Computed values

According to r2SCAN meta-GGA, TiZrB4 (space group P6/mmm, No. 191) has a bulk modulus of 250 GPa.
According to HSE06 hybrid DFT, B7NSb6 (space group I-4m2, No. 119) (remark: doubtful) has a calculated band gap of 0.3 eV.
At the PBEsol+U+SOC level, CuV2O6 (space group P-1, No. 2) shows a magnetic moment of 0.1 μB per atom.
At the DFT (PBEsol) level, NaLi2SbBr6 (space group R-3) shows an elastic Debye temperature of 158.7 K.
According to OFR2, CaGa2SiP4 (space group I-42m) has a volume of 22 Å³ per atom.
At the r²SCAN-L level, ZrInZn2 (space group P4/mmm, No. 123) shows a volume of 18 Å³ per atom.
According to DFT (PBEsol), Y6AlGaN2 (space group Fm-3m, No. 225) has a bulk modulus of 96 GPa.
According to MACE-MPA-0 (machine-learned potential), NiAuTe (space group F-43m) has a formation energy of 0.0 eV per atom.
At the DFT (PBEsol) level, La3Ni2Au (space group P4/mmm, No. 123) (lattice fixed to that of Y3Ni2Au) shows a density of states within about 0.2 eV of the Fermi level of 1.002 states/eV per atom.
According to rev-vdW-DF2, stannite Ag2CdGeSe4 (space group I-42m, No. 121) has a calculated band gap of 0.0 eV.
At the rev-vdW-DF2 level, RbCsAu4P2 (space group I-4m2, No. 119) shows a volume of 33 Å³ per atom.
At the HSE06 hybrid DFT level, CaLa2Zn (space group P4/mmm, No. 123) shows a formation energy of -0.2 eV per atom.
At the MACE-MPA-0+D3(BJ) (machine-learned potential) level, LaBiO2S (space group I4mm, No. 107) shows a formation energy of -2.3 eV per atom.
At the HISS+SOC level, In3Te4 (space group R-3m, No. 166) shows a density of states within about 0.2 eV of the Fermi level of 0.173 states/eV per atom.
At the HSE06 hybrid DFT level, CaPdGa2Si (space group Imm2, No. 44) (remark: doubtful: it includes the strain energy of another functional's geometry) shows a formation energy of -0.6 eV per atom.
According to HSE06 hybrid DFT, TiNiSi2 (space group P4/nmm) has a formation energy of -0.6 eV per atom.